{"compound": "RuNb", "space_group": "P4/mmm", "method": "r2SCAN meta-GGA", "bulk modulus [GPa]": 249}
{"compound": "GaPd12Fe3", "space_group": "P4/mmm", "method": "r2SCAN meta-GGA", "bulk modulus [GPa]": 184}
{"compound": "BiK3As6Se12", "space_group": "P-3", "method": "r²SCAN+rVV10", "bulk modulus [GPa]": 19}
{"compound": "Zn5Mo", "space_group": "Cmmm", "method": "r2SCAN meta-GGA", "bulk modulus [GPa]": 130}
{"compound": "Mg5Y6Sb", "space_group": "Cmmm", "method": "r2SCAN meta-GGA", "bulk modulus [GPa]": 49}
{"compound": "Cd3O2S", "space_group": "Cc", "method": "r2SCAN meta-GGA", "bulk modulus [GPa]": 88}
{"compound": "GaFeNb4", "space_group": "P4/mcc", "method": "r2SCAN meta-GGA", "bulk modulus [GPa]": 174}
{"compound": "Pd7SbP2", "space_group": "I4/mmm", "method": "r2SCAN meta-GGA", "bulk modulus [GPa]": 165}